First-principles data

[ωB97M-V/C-PCM//B3LYP-D4] aqueous cleavage of the Si-N bond of SiF3-NHSiH3 (a cluster model of silicon nitride) by water (helped by NH4⁺), 3 further explicit waters, etchant at 1 mol/L, associative path (remark: this method missed its lab check; in ωB97M-V/SMD it lies below a neighboring minimum, so is no barrier from that side): Gibbs free energy of the second transition state (H transfer) relative to the separated reactants at 25 °C = 41.1 kJ mol⁻¹, Gibbs free energy change at 25 °C from the isolated reactants to the third transition state (transfer of hydrogen) = 34.3 kJ mol⁻¹
[LC-ωPBE-D3(BJ)/SMD//B3LYP-D4] aqueous Si(OH)2O(SiH2O) + HF ring-opening reaction (Si–O scission at Si(OH)2-O, cluster model of strained SiO2), 3 further explicit waters, etchant at 1 mol/L, associative path (remark: this method missed its lab check; in ωB97M-V/SMD it lies below a neighboring minimum, so is no barrier from that side): free-energy change from the separated reactants to the second transition state (Si–O bond scission accompanied by hydrogen transfer) at 25 °C = -26.4 kJ mol⁻¹
[r2SCAN-D4/SMD//B3LYP-D4] hydrolysis of the Si–Ge bond in the SiGe cluster model SiH(GeH3)(SiH3)-GeH3 by H2O in aqueous solution, 3 further explicit waters, in pure water, associative path (remark: this method missed its lab check; no saddle was found, so a constrained structure stands in for it): Gibbs energy of the Si–Ge cleavage transition state (TS2) at 25 °C measured from the reactants at infinite separation = 118.1 kJ mol⁻¹
[ωB97M-V/C-PCM//B3LYP-D4] rupture of the silicon–oxygen bond of the low-k organosilicate model compound Si(CH3)(OH)2-OSi(OH)3 by the HF2⁻ anion in an aqueous medium, 3 further explicit waters, etchant at 1 mol/L, associative path (remark: this method missed its lab check; in ωB97M-V/SMD it lies below a neighboring minimum, so is no barrier from that side): Gibbs free energy of the second transition state (H transfer) relative to the separated reactants at 25 °C = 43.0 kJ mol⁻¹
[ωB97M-V/C-PCM//B3LYP-D4] Si-O bond-breaking step in wet etching of Al silicate by aqueous HF (cluster model Si(OH)3-OAl(OH)2(H2O)), 3 further explicit waters, etchant at 1 mol/L, associative path (remark: this method missed its lab check; in ωB97M-V/SMD it lies below a neighboring minimum, so is no barrier from that side; includes the metal's uptake of water; the metal may hold too few waters; forms with a further bridge, which can be much lower, were left out): free energy of the second transition state (2 hydrogen transfers) with respect to the isolated reactants at 25 °C = 32.3 kJ mol⁻¹
[r2SCAN-D4/SMD//B3LYP-D4] the aqueous cleavage of the Ge-Ge bond of Ge(GeH3)2(OH)-GeH3 (a cluster model of germanium) by water, 3 further explicit waters, in pure water, direct path with no adduct (remark: this method missed its lab check; in ωB97M-V/SMD it lies below a neighboring minimum, so is no barrier from that side): Gibbs free energy of the second transition state (H transfer) relative to the separated reactants at 25 °C = 109.8 kJ mol⁻¹
[ωB97M-V/SMD//B3LYP-D4] the aqueous cleavage of the B-O bond of B(OH)F-OSi(OH)3 (a cluster model of borosilicate glass) by F⁻, 3 further explicit waters, etchant at 1 mol/L, associative path (remark: this method missed its lab check; no saddle was found, so a constrained structure stands in for it): Gibbs energy of the B–O cleavage transition state (TS2) at 25 °C measured from the reactants at infinite separation = 63.0 kJ mol⁻¹
[r2SCAN-D4/SMD//B3LYP-D4] rupture of the Si–N linkage upon OH⁻ attack on Si(NH2)3–NHSi(NH2)3 (a molecular model of silicon nitride) in aqueous media, 3 further explicit waters, etchant at 1 mol/L, associative path (remark: this method missed its lab check; in ωB97M-V/SMD it lies below a neighboring minimum, so is no barrier from that side): Gibbs free energy of the second transition state (H transfer) relative to the separated reactants at 25 °C = 27.8 kJ mol⁻¹
[r2SCAN-D4/SMD//B3LYP-D4] Al–Sb bond scission in Al(OH)2(H2O)-SbH2, a molecular model of AlSb, via acidic hydrolysis with H3O⁺ in water, 3 further explicit waters, etchant at 1 mol/L, hydrolysis (remark: this method missed its lab check; in ωB97M-V/SMD it lies below a neighboring minimum, so is no barrier from that side; includes the metal's uptake of water; the metal may hold too few waters): Gibbs free energy of the second transition state (H transfer) relative to the separated reactants at 25 °C = -10.9 kJ mol⁻¹
[r2SCAN-D4/SMD//B3LYP-D4] the aqueous cleavage of the Ge-H bond of GeH(GeH3)F-H (a cluster model of germanium) by OH⁻, 3 further explicit waters, etchant at 1 mol/L, associative path (remark: this method missed its lab check; no saddle was found, so a constrained structure stands in for it): Gibbs energy of the Ge–H cleavage transition state (TS2) at 25 °C measured from the reactants at infinite separation = 87.7 kJ mol⁻¹
[LC-ωPBE-D3(BJ)/SMD//B3LYP-D4] Si(NH2)2F-NHSiH3 + H2O reaction in aqueous solution (Si–N cleavage, silicon nitride cluster model), 6 further explicit waters, in pure water, associative path (remark: this method missed its lab check; in ωB97M-V/SMD it lies below a neighboring minimum, so is no barrier from that side): Gibbs free energy of the second transition state (H transfer) relative to the separated reactants at 25 °C = 49.9 kJ mol⁻¹, Gibbs free energy change at 25 °C from the separated reactants to the third transition state (2 H transfers) = 46.8 kJ mol⁻¹, Gibbs free energy of TS5 (H transfer) relative to the separated reactants at 25 °C = 8.2 kJ mol⁻¹
[ωB97M-V/SMD//B3LYP-D4] aqueous cleavage of the Si-O bond of Si(OSiH3)2(CH3)-OSiH3 (a cluster model of a low-k organosilicate) by water (helped by NH4⁺), 3 further explicit waters, etchant at 1 mol/L, associative path (remark: this method missed its lab check; in ωB97M-V/SMD it lies below a neighboring minimum, so is no barrier from that side): free-energy change from the separated reactants to the second transition state (Si–O bond scission accompanied by hydrogen transfer) at 25 °C = 104.6 kJ mol⁻¹
[ωB97M-V/SMD//B3LYP-D4] aqueous HF + H3PO4 etch step that breaks the Si-O bond of the SiO2 model cluster Si(OSiH3)F2-OSiH3, 3 further explicit waters, etchant at 1 mol/L, its parts already together, associative path (remark: this method missed its lab check; in ωB97M-V/SMD it lies below a neighboring minimum, so is no barrier from that side): Gibbs free energy of the second transition state (H transfer) relative to the separated reactants at 25 °C = 34.7 kJ mol⁻¹
[LC-ωPBE-D3(BJ)/SMD//B3LYP-D4] hydrolysis of the Si–O bond in the SiO2 cluster model Si(OH)3-OSiF3 by H2O in aqueous solution, 3 further explicit waters, in pure water, associative path (remark: this method missed its lab check; in ωB97M-V/SMD it lies below a neighboring minimum, so is no barrier from that side): Gibbs free energy of the second transition state (H transfer) relative to the separated reactants at 25 °C = 45.3 kJ mol⁻¹
[ωB97M-V/C-PCM//B3LYP-D4] the aqueous cleavage of the Si-N bond of Si(OH)2-NH in the ring Si(OH)2NH(SiH2NH)3 (a cluster model of silicon nitride) by acid hydrolysis with H3O⁺, 3 further explicit waters, etchant at 1 mol/L, associative path (remark: this method missed its lab check; in ωB97M-V/SMD it lies below a neighboring minimum, so is no barrier from that side): Gibbs free energy of the second transition state (H transfer) relative to the separated reactants at 25 °C = 36.2 kJ mol⁻¹, free energy at 25 °C of the third activated complex (cleavage of the Si-N bond) with the separated reactants taken as zero = 36.2 kJ mol⁻¹
[ωB97M-V/C-PCM//B3LYP-D4] wet-etch step in which aqueous H2F3⁻ breaks the Si-Ge bond of the SiGe cluster model SiH2(GeH3)-GeH3, 3 further explicit waters, etchant at 1 mol/L, associative path (remark: this method missed its lab check; no saddle was found, so a constrained structure stands in for it): Gibbs energy of the Si–Ge cleavage transition state (TS2) at 25 °C measured from the reactants at infinite separation = 90.8 kJ mol⁻¹
[r2SCAN-D4/SMD//B3LYP-D4] the aqueous cleavage of the B-O bond of B(OH)2-OSi(OH)3 (a cluster model of borosilicate glass) by HF, 3 further explicit waters, etchant at 1 mol/L, associative path (remark: this method missed its lab check; in ωB97M-V/SMD it lies below a neighboring minimum, so is no barrier from that side): Gibbs free energy of the second transition state (H transfer) relative to the separated reactants at 25 °C = 20.0 kJ mol⁻¹
[ωB97M-V/SMD//B3LYP-D4] the aqueous cleavage of the Si-O bond of Si(OH)3-OB(OH)3⁻ (a cluster model of borosilicate glass) by HF with H3O⁺, 3 further explicit waters, etchant at 1 mol/L, its parts already together, associative path (remark: this method missed its lab check; in ωB97M-V/SMD it lies below a neighboring minimum, so is no barrier from that side): Gibbs free energy of the second transition state (H transfer) relative to the separated reactants at 25 °C = -5.1 kJ mol⁻¹, Gibbs free energy of the fourth transition state (H transfer) relative to the separated reactants at 25 °C = -9.0 kJ mol⁻¹
[ωB97M-V/SMD//B3LYP-D4] Si–Si bond cleavage by water in the Si cluster model SiH(OH)2-SiH3 in the aqueous phase, 3 further explicit waters, in pure water, direct path with no adduct (remark: this method missed its lab check; in ωB97M-V/SMD it lies below a neighboring minimum, so is no barrier from that side): free energy of the second transition state (2 hydrogen transfers) with respect to the isolated reactants at 25 °C = 64.5 kJ mol⁻¹
[ωB97M-V/SMD//B3LYP-D4] aqueous cleavage of the Si-O bond of Si(OH)3-OH by HF2⁻ with NH4⁺, 3 further explicit waters, etchant at 1 mol/L, its parts already together, associative path (remark: this method missed its lab check; in ωB97M-V/SMD it lies below a neighboring minimum, so is no barrier from that side): Gibbs free energy of the second transition state (H transfer) relative to the separated reactants at 25 °C = 37.1 kJ mol⁻¹
[DLPNO-CCSD(T)/CBS//B3LYP-D4 plus ωB97M-V/SMD solvation] the aqueous oxidation of the Ge-H bond of GeF3-H by H2O2, 3 further explicit waters, etchant at 1 mol/L, multistep oxidation (remark: this method missed its lab check; in ωB97M-V/SMD it lies below a neighboring minimum, so is no barrier from that side): Gibbs free energy of the second transition state (H transfer) relative to the separated reactants at 25 °C = 59.3 kJ mol⁻¹
[DLPNO-CCSD(T)/CBS//B3LYP-D4 plus ωB97M-V/SMD solvation] aqueous cleavage of the Si-B bond of SiH2(OH)-BH3⁻ (a cluster model of boron-doped silicon) by HF, 3 further explicit waters, etchant at 1 mol/L, direct path with no adduct (remark: this method missed its lab check; no saddle was found, so a constrained structure stands in for it): Gibbs energy of the second transition state relative to the separated reactants (Si-F forms and Si-B breaks, 25 °C) = 48.7 kJ/mol
[r2SCAN-D4/SMD//B3LYP-D4] HF attack on a Si(OH)2F-OSiH3 cluster representing SiO2 with Si–O bond rupture in aqueous medium, 3 further explicit waters, etchant at 1 mol/L, associative path (remark: this method missed its lab check; in ωB97M-V/SMD it lies below a neighboring minimum, so is no barrier from that side): Gibbs free energy of the second transition state (H transfer) relative to the separated reactants at 25 °C = 25.1 kJ mol⁻¹
[ωB97M-V/C-PCM//B3LYP-D4] aqueous cleavage of the Si-O bond of Si(OH)2-O in the ring Si(OH)2O(SiH2O)4 (a cluster model of SiO2) by water (helped by H3PO4), 3 further explicit waters, etchant at 1 mol/L, associative path (remark: this method missed its lab check; in ωB97M-V/SMD it lies below a neighboring minimum, so is no barrier from that side): Gibbs free energy of the second transition state (H transfer) relative to the separated reactants at 25 °C = 91.8 kJ mol⁻¹
[PBE0-D3(BJ)/SMD//B3LYP-D4] aqueous Si–N bond cleavage by HF and H3O⁺ at a SiF-NH corner site of the Si4(NH)6 cage model of silicon nitride (other corners H-terminated), 3 further explicit waters, etchant at 1 mol/L, its parts already together, associative path (remark: this method missed its lab check; in ωB97M-V/SMD it lies below a neighboring minimum, so is no barrier from that side): Gibbs energy of the Si–N cleavage transition state (TS2) at 25 °C measured from the reactants at infinite separation = -81.9 kJ mol⁻¹
[r2SCAN-D4/SMD//B3LYP-D4] wet-etch step in which HF and H3O⁺ in water jointly break the Ge-O bond of the GeO2 cluster model GeCl2(OH)-OGeH3, 3 further explicit waters, etchant at 1 mol/L, its parts already together, associative path (remark: this method missed its lab check; in ωB97M-V/SMD it lies below a neighboring minimum, so is no barrier from that side): Gibbs free energy of the second transition state (H transfer) relative to the separated reactants at 25 °C = 20.8 kJ mol⁻¹
[LC-ωPBE-D3(BJ)/SMD//B3LYP-D4] aqueous cleavage of the Si-O bond of Si(OH)2(O⁻)-OSiH3 (a cluster model of SiO2 in an alkali) by water (helped by H3PO4), 3 further explicit waters, etchant at 1 mol/L, associative path (remark: this method missed its lab check; in ωB97M-V/SMD it lies below a neighboring minimum, so is no barrier from that side): Gibbs free energy of the second transition state (H transfer) relative to the separated reactants at 25 °C = -9.9 kJ mol⁻¹, Gibbs free energy change at 25 °C from the isolated reactants to the third transition state (transfer of hydrogen) = -8.8 kJ mol⁻¹
[LC-ωPBE-D3(BJ)/SMD//B3LYP-D4] peracetic acid oxidation of the Si-H bond of Si(OH)F2-H in water, 3 further explicit waters, etchant at 1 mol/L, multistep oxidation (remark: this method missed its lab check; in ωB97M-V/SMD it lies below a neighboring minimum, so is no barrier from that side): Gibbs free energy of the second transition state (H transfer) relative to the separated reactants at 25 °C = 33.0 kJ mol⁻¹
[ωB97M-V/SMD//B3LYP-D4] In–O bond cleavage in In(OH)F(H2O)-OIn(OH)2(H2O) (a cluster model of In2O3) by F⁻ in aqueous solution, 3 further explicit waters, etchant at 1 mol/L, a path on which the metal first binds the new group (remark: this method missed its lab check; in ωB97M-V/SMD it lies below a neighboring minimum, so is no barrier from that side; includes the metal's uptake of water; the metal may hold too few waters; forms with a further bridge, which can be much lower, were left out): Gibbs energy of the In–O cleavage transition state (TS2) at 25 °C measured from the reactants at infinite separation = -17.4 kJ mol⁻¹
[ωB97M-V/C-PCM//B3LYP-D4] aqueous wet-etch step in which HF breaks the Si-Cl bond of Si(SiH3)3-Cl (a cluster model for silicon previously etched with a halogen), 3 further explicit waters, etchant at 1 mol/L, associative path (remark: this method missed its lab check; no saddle was found, so a constrained structure stands in for it): Gibbs energy of the Si–Cl cleavage transition state (TS2) at 25 °C measured from the reactants at infinite separation = 64.0 kJ mol⁻¹
[r2SCAN-D4/SMD//B3LYP-D4] aqueous cleavage of the Si-O bond of Si(OH)3-OAl(OH)3⁻ (a cluster model of a silicate of Al) by HF with H3O⁺, 3 further explicit waters, etchant at 1 mol/L, its parts already together, associative path (remark: this method missed its lab check; in ωB97M-V/SMD it lies below a neighboring minimum, so is no barrier from that side; includes the metal's uptake of water; the metal may hold too few waters; forms with a further bridge, which can be much lower, were left out): free energy of the second transition state (2 hydrogen transfers) with respect to the isolated reactants at 25 °C = -15.2 kJ mol⁻¹, Gibbs free energy of the fourth transition state (H transfer) relative to the separated reactants at 25 °C = -11.8 kJ mol⁻¹
[PBE0-D3(BJ)/SMD//B3LYP-D4] aqueous-phase Si–Ge bond scission in the SiGe cluster model SiH2(GeH3)-GeH3 by HO2⁻ without O–O cleavage in the anion, 3 further explicit waters, etchant at 1 mol/L, associative path (remark: this method missed its lab check; no saddle was found, so a constrained structure stands in for it): Gibbs energy of the Si–Ge cleavage transition state (TS2) at 25 °C measured from the reactants at infinite separation = 48.2 kJ mol⁻¹